Computed values

Sr9Sn3O2 [P-3m1], neutral vacant Sr site by DFT-r2SCAN → change of the net moment by a vacancy 0.01 μB
Bi4O3(BO3)2 [P2_1/c], neutral vacant O site by DFT-r2SCAN → change of the net moment by a vacancy 0.00 μB
BiOS [I4/mmm], neutral vacant Bi site by r²SCAN+rVV10 → change of the net moment by a vacancy 0.00 μB
Na4Ni5O10 [P-1], neutral vacant Na site by r²SCAN+U → change of the net moment by a vacancy 1 μB
wolframite-type NiWO4, neutral vacant O site by r²SCAN+U → change of the net moment by a vacancy 0.00 μB
GeO [P2_12_12_1], neutral vacant Ge site by DFT-r2SCAN → change of the net moment by a vacancy 0.21 μB
CdZn2S3 [Cc], neutral vacant Zn site by DFT-r2SCAN → change of the net moment by a vacancy 0.00 μB
NiPt3O6 [Cmmm], neutral vacant O site by r²SCAN+U → change of the net moment by a vacancy 0.00 μB
SrGaIrO6 [P312], neutral vacant O site by DFT-r2SCAN → change of the net moment by a vacancy 0.29 μB
Ni2V2O7 [P2_1/c], neutral vacant O site by DFT-r2SCAN → change of the net moment by a vacancy 2 μB
Hg2Cd3SeS4 [I-4m2], neutral vacant Cd site by r²SCAN+rVV10 → change of the net moment by a vacancy 0.00 μB
Bi2NiO6 [P42/mnm], neutral O vacancy by DFT-r2SCAN → change of the net moment by a vacancy 0.59 μB
MgCd2S3 [Cmc21], neutral Cd vacancy by r²SCAN+rVV10 → change of the net moment by a vacancy 0.00 μB
SrAgGe2 [Pnma], neutral vacant Sr site by DFT-r2SCAN → change of the net moment by a vacancy 0.00 μB
HgGa4Sb4Te [R3m], neutral Hg vacancy by r²SCAN+rVV10 → change of the net moment by a vacancy 0.00 μB
Ba2Pd2Ge [Fdd2], neutral vacant Ba site by r²SCAN+rVV10 → change of the net moment by a vacancy 0.00 μB